At the r²SCAN-D4//PBE0-D3(BJ) level, the gas-phase reaction HfCl3(OiPr) → HfCl3 + OiPr (remark: not checked against measurements) shows a bond dissociation enthalpy at 298 K of 502.9 kJ/mol.

At the ωB97M-V//PBE0-D3(BJ) level, the gas-phase reaction TaMeCl4 → TaCl4 + Me shows a bond dissociation enthalpy at 298 K of 221.3 kJ/mol, a Gibbs energy of reaction at 298 K and 1 bar of 174 kJ/mol, a Gibbs energy of reaction at 500 K and 1 bar of 142 kJ/mol and a Gibbs energy of reaction at 700 K and 1 bar of 110 kJ/mol.

According to CCSD(T)//PBE0-D3(BJ), the gas-phase reaction GaF3(NH2Me) → GaF3 + MeNH2 has a bond dissociation enthalpy at 298 K of 171.8 kJ/mol.

According to r²SCAN-D4//PBE0-D3(BJ), the gas-phase reaction GeMe3(CF3) → GeMe2(CF3) + Me has a bond dissociation enthalpy at 298 K of 315.7 kJ/mol.

According to ωB97M-V//PBE0-D3(BJ), the gas-phase reaction IrCp(CO)2 → Ir(CO)2 + Cp (remark: not checked against measurements; spin-orbit coupling is treated only roughly) has a bond dissociation enthalpy at 298 K of 385.5 kJ/mol, a Gibbs energy of reaction at 298 K and 1 bar of 330 kJ/mol, a Gibbs energy of reaction at 500 K and 1 bar of 292 kJ/mol and a Gibbs energy of reaction at 700 K and 1 bar of 255 kJ/mol.

According to r²SCAN-D4//PBE0-D3(BJ), the gas-phase reaction GaH2Me → GaHMe + H (remark: not checked against measurements) has a bond dissociation enthalpy at 298 K of 327.2 kJ/mol.

According to ωB97M(2)//PBE0-D3(BJ), the gas-phase reaction GeMe3(hmds) → GeMe3 + hmds (hmds: bis(trimethylsilyl)amido) (remark: not checked against measurements) has a bond dissociation enthalpy at 298 K of 390.2 kJ/mol.

According to r²SCAN-D4//PBE0-D3(BJ), the gas-phase reaction W(CO)5(CNMe) → W(CO)4(CNMe) + CO (CNMe: methyl isocyanide) (remark: this method missed its lab check) has a bond dissociation enthalpy at 298 K of 198.6 kJ/mol.

According to ωB97M-V//PBE0-D3(BJ), the gas-phase reaction TiCl4(NMe3) → TiCl4 + NMe3 (remark: not checked against measurements) has a bond dissociation enthalpy at 298 K of 69.1 kJ/mol, a Gibbs energy of reaction at 298 K and 1 bar of 18 kJ/mol, a Gibbs energy of reaction at 500 K and 1 bar of -18 kJ/mol and a Gibbs energy of reaction at 700 K and 1 bar of -53 kJ/mol.

According to ωB97M-V//PBE0-D3(BJ), the gas-phase reaction Rh(hfac)3 → Rh(hfac)2 + hfac (hfac: hexafluoroacetylacetonato) (remark: not checked against measurements) has a bond dissociation enthalpy at 298 K of 293.9 kJ/mol, a Gibbs energy of reaction at 298 K and 1 bar of 220 kJ/mol, a Gibbs energy of reaction at 500 K and 1 bar of 168 kJ/mol and a Gibbs energy of reaction at 700 K and 1 bar of 117 kJ/mol.

At the r²SCAN-D4//PBE0-D3(BJ) level, the gas-phase reaction GeH3Me → GeH2Me + H shows a bond dissociation enthalpy at 298 K of 344.1 kJ/mol.

At the CCSD(T)//PBE0-D3(BJ) level, the gas-phase reaction ZnCl2(CO) → ZnCl2 + CO (remark: not checked against measurements) shows a bond dissociation enthalpy at 298 K of 17.5 kJ/mol.

According to ωB97M-V//PBE0-D3(BJ), the gas-phase reaction SrCl2 → SrCl + Cl (remark: not checked against measurements) has a bond dissociation enthalpy at 298 K of 482.9 kJ/mol, a Gibbs energy of reaction at 298 K and 1 bar of 450 kJ/mol, a Gibbs energy of reaction at 500 K and 1 bar of 426 kJ/mol and a Gibbs energy of reaction at 700 K and 1 bar of 403 kJ/mol.

At the ωB97M(2)//PBE0-D3(BJ) level, the gas-phase reaction Ag(OMe) → Ag + OMe (remark: not checked against measurements) shows a bond dissociation enthalpy at 298 K of 173.7 kJ/mol.

At the ωB97M-V//PBE0-D3(BJ) level, the gas-phase reaction TiPhCl3 → TiCl3 + Ph (remark: not checked against measurements; unsure, as CCSD(T) disagrees) shows a bond dissociation enthalpy at 298 K of 241.7 kJ/mol, a Gibbs energy of reaction at 298 K and 1 bar of 191 kJ/mol, a Gibbs energy of reaction at 500 K and 1 bar of 155 kJ/mol and a Gibbs energy of reaction at 700 K and 1 bar of 119 kJ/mol.

At the CCSD(T)//PBE0-D3(BJ) level, the gas-phase reaction Nb(NtBu)(OH)3 → Nb(NtBu)(OH)2 + OH (remark: not checked against measurements) shows a bond dissociation enthalpy at 298 K of 489.5 kJ/mol.